First-principles data

formula	symmetry	measured	method	isotropic shear modulus μ (Hill approximation) [GPa]	Young's modulus (Voigt–Reuss–Hill average) [GPa]	elastic constant C$_{11}$ [GPa]	elastic constant C$_{12}$ [GPa]	elastic constant C$_{44}$ [GPa]	Poisson's ratio (Voigt–Reuss–Hill average)
α-elemental tin	Fd$\bar{3}$m	C11 = 69 GPa (semiconducting form), C12 = 29.3 GPa (semiconducting form), C44 = 36.2 GPa (gray tin, 300 K); Sn (I41/amd): shear modulus = 20 GPa, Poisson's ratio = 0.34 (298 K); Sn (β, I41/amd): Young's modulus = 50 GPa (298 K)	GFN1-xTB (tight binding)	17.59	47.97	74.61	50.91	22.91	0.364